According to DFT (PBEsol), the (010) face of orthorhombic Al1 B1 N2 (space group Pmc2₁, #26) (5.0 Å film) has an E_vac − E_CBM of 3.34 eV.
According to rev-vdW-DF2, Ag substituting for Mg in rhombohedral magnesium indium selenide (MgIn₂Se₄) (space group R-3m, #166) (1 in 4) (remark: doubtful: the moment doesn't fit the electron count, so bands are partly filled on this k-mesh) has a net magnetic moment of the simulation cell (spin only) of 0.705 μ_B and a maximum site-projected spin moment of 0.114 μ_B.
According to DFT (PBEsol), the (11-20) surface of GaAlN2 (space group P3m1) (7.9 Å film) (remark: doubtful: it includes the strain energy of another functional's geometry) has a specific surface energy of 2.15 J/m².
At the rev-vdW-DF2 level, an atomically thin sheet of monoclinic S1 Se2 Sn4 Te1 (space group Pm, #6) (1 layer) (remark: doubtful) shows a cleavage energy of 0.50 J/m².
According to SevenNet-0 (machine-learned potential), a neutral vacant S site in a sheet of Hf1 S1 Te1 (36-atom cell, from the pure elements) has a formation energy of 3.34 eV.
According to DFT (PBEsol), the (010) face of β-nickel diarsenide (8.6 Å film) has a work function of 4.94 eV.
According to PW91, P substituting for O (3-fold site) in hexagonal Ga1 In1 O3 (space group P6₃/mmc, #194) (1 in 18) (remark: doubtful: it includes the strain energy of another functional's geometry) has a substitution energy E_sub of 5.57 eV.
At the r2SCAN meta-GGA level, neutral In on the Al site in rhombohedral Al1 Ga2 In1 O6 (space group R3, #146) (40-atom cell) shows a computed max. energy gap near EF of 3.285 eV and a computed occupied-unoccupied gap of 3.285 eV.
According to DFT (PBEsol), the (100) face of orthorhombic C1 Ge2 Si2 Sn1 (space group Imm2, #44) (3.8 Å film) (remark: doubtful: it includes the strain energy of another functional's geometry) has a specific surface energy of 0.96 J/m².
At the DFT (PBE) level, a neutral Cu-on-Ga antisite in theta-CuGa2 (space group P4/mmm) (24-atom cell, Cu-rich) (remark: doubtful: it includes the strain energy of another functional's geometry) shows a formation energy of -0.04 eV.
At the DFT (PBE) level, the (110) surface of CdO (space group Fm-3m) (5.1 Å film) shows a mean nearest-neighbour (NN) spacing of 2.322 angstrom, a vertical distance between the film's topmost and bottommost nuclei of 3.232 angstrom and a smallest interatomic separation of 2.310 angstrom.
At the r2SCAN+rVV10 level, a neutral S interstitial in SbSI (space group Pnma) (24-atom cell, from the pure elements) (remark: doubtful: it includes the strain energy of another functional's geometry) shows a formation energy of 1.56 eV.
At the DFT (PBEsol) level, Mg substituting for Al (site 2 of 4) in InGaAl2N4 (space group Cm) (1 in 8) shows a substitution energy E_sub of 2.89 eV.
At the r2SCAN meta-GGA level, InAlAsSb (space group P3m1) shows a volume per atom of 28.9 Å³ per atom.
At the DFT (PBE) level, trigonal Al6 As2 P1 Sb3 (space group P31m, #157) (remark: doubtful: the gap is so narrow that the bands may be inverted) shows a hole conductivity effective mass (directional harmonic mean) of 0.226 m_0.
According to rev-vdW-DF2, Si substituting for Ge (site 2 of 2) in Ge2SbAsTe5 (space group P3m1) (1 in 8) has a lattice parameter along the a axis of 4.200 angstrom, a lattice parameter c of 16.90 angstrom, a ⟨d⟩ from the doped site to its 6 NNs of 2.928 angstrom and a per-atom volume change ΔV/V0 of -0.375 %.